Relaxed structures from a DFT study of these cases:
- the reaction AlCl3* + pyridine(g) → AlCl3(py)* (py = pyridine) at a top Al atom (originally bonded to 3 O) on bare amorphous Al2O3
- the reaction AlCl3(py)* + 3 H* (on O) → Al vacancy holding 3 H + AlCl3(py)(g) (py = pyridine) at a top Al atom (originally bonded to 3 O) on bare amorphous Al2O3
- the reaction Al* + 3 HCl(g) + pyridine(g) → Al vacancy holding 3 H + AlCl3(py)(g) (py = pyridine) at a top Al atom (originally bonded to 3 O) on bare amorphous Al2O3
- a top Al atom (originally bonded to 3 O) carrying 3 Cl (the surface has 3 H on its O atoms) on bare amorphous Al2O3
- a top Al atom (originally bonded to 3 O) carrying 3 Cl and 1 py (the surface has 3 H on its O atoms; py = pyridine) on bare amorphous Al2O3

They can include metastable forms and reference structures, such as a clean host or a free molecule. Learned potentials proposed many of the starting structures, and made any amorphous part.

A slab (Al36C5Cl3H14NO57), relaxed in r2SCAN+rVV10 with the first 52 atoms held:
116
Lattice="10.3634 0 0 -0.0736 10.699 0 0 0 30" pbc="T T F"
H 0.559 4.656 6
H 9.607 0.713 6.199
H 5.632 10.403 6.731
O 0.467 5.129 6.829
O 9.748 10.666 6.761
H 9.216 6.821 7.071
O 5.081 10.394 7.52
H 5.85 3.325 7.611
H 1.074 0.032 7.696
O 8.667 6.339 7.703
O 9.895 2.857 7.856
O 7.309 9.059 7.923
O 7.394 1.112 8.008
O 5.21 2.731 8.013
O 2.407 3.369 8.13
Al 9.449 4.684 8.081
Al 1.776 5.05 8.104
O 2.843 6.349 8.106
Al 8.641 10.293 8.097
O 1.708 0.529 8.281
Al 1.059 2.227 8.485
Al 5.694 1.061 8.626
O 7.882 4.029 8.639
O 9.609 8.793 8.656
Al 8.473 2.212 8.85
Al 5.698 9.097 8.78
Al 8.071 7.672 8.858
O 3.776 9.044 9.201
Al 3.864 3.176 9.336
O 0.419 4.942 9.326
O 9.387 0.712 9.424
Al 3.141 7.388 9.432
O 4.031 1.361 9.509
O 6.329 7.542 9.528
Al 2.936 10.63 9.5
O 5.972 10.427 9.972
Al 6.879 4.149 10.114
O 0.801 2.328 10.245
O 5.134 4.168 10.174
Al 10.305 8.272 10.16
O 1.593 7.613 10.329
O 9.011 7.104 10.36
O 7.605 2.534 10.503
O 2.728 4.054 10.619
Al 0.226 0.58 10.739
O 4.096 6.629 10.674
Al 0.954 4.024 10.781
O 1.936 10.629 10.955
O 7.274 5.504 11.122
Al 5.875 6.843 11.183
O 9.971 9.604 11.252
Al 4.009 4.947 11.604
Al 5.946 10.163 11.72
H 4.676 2.652 11.842
Al 8.949 6.027 11.795
O 10.122 4.579 11.97
Al 1.828 7.182 12.046
Al 8.15 1.915 12.063
O 9.836 1.367 12.197
O 6.279 8.401 12.173
O 4.382 3.28 12.511
O 0.089 7.32 12.497
O 7.241 0.467 12.609
O 2.438 5.615 12.592
O 5.205 5.818 12.638
O 4.413 10.545 12.594
Al 2.514 10.318 12.672
O 2.694 8.446 12.899
Al 10.01 9 12.911
O 7.734 3.059 13.311
O 2.288 1.384 13.406
O 0.87 10.107 13.493
O 8.586 5.721 13.588
Al 0.467 1.173 13.709
Al 9.835 4.426 13.777
O 8.519 9.071 13.841
Al 3.503 2.534 13.874
Al 6.899 8.385 13.859
Al 2.395 5.356 14.338
Al 7.903 0.1 14.39
O 0.064 2.873 14.358
Al 5.129 5.875 14.353
Al 4.79 10.671 14.391
Al 6.431 2.803 14.507
O 4.945 1.744 14.558
O 0.679 5.453 14.744
Al 2.826 8.277 14.693
O 6.311 9.845 14.698
O 3.151 3.92 14.795
O 6.48 6.96 14.752
O 9.528 0.657 14.874
O 3.576 6.615 14.885
O 6.106 4.505 15.021
H 0.494 6.402 14.966
Al 7.624 5.549 15.055
O 3.514 9.787 15.086
O 7.399 1.641 15.425
Al 9.074 2.303 15.466
O 1.29 7.887 15.454
H 0.718 8.641 15.626
O 8.685 4.16 15.763
H 1.632 3.764 16.803
Cl 8.58 6.767 16.78
H 3.88 4.577 17.376
Al 9.209 4.565 17.43
C 1.757 4.606 17.469
Cl 9.876 2.296 17.586
C 3.016 5.07 17.8
N 0.636 5.183 17.94
C 3.128 6.159 18.651
C 0.745 6.242 18.765
H 4.103 6.542 18.926
Cl 7.921 4.531 19.124
H 10.179 6.673 19.114
C 1.971 6.752 19.141
H 2.01 7.605 19.804
